First-principles data

formula & system & functional & remark & +3/+2 CTL referenced to the VBM of amorphous Hf₀.₅Zr₀.₅O₂ [eV] \\
\hline
O-deficient site (V_O) with added H close to the a-Hf₀.₅Zr₀.₅O₂/a-SiO₂ interface & a-Hf₀.₅Zr₀.₅O₂ side of interface 1, d = 1.2 Å & HSE06 & one site in one model; a metastable level; the passivant doesn't stay bonded at the defect; includes a wider rearrangement of the stack; this method missed its lab check & 4.64 \\